Computed values

Pt3NiGe2Si2 (Pm), +2.4% biaxial strain in the (001) plane by DFT (PBEsol) -> average DOS within approximately ±0.2 eV of the Fermi level 0.274 states/eV per atom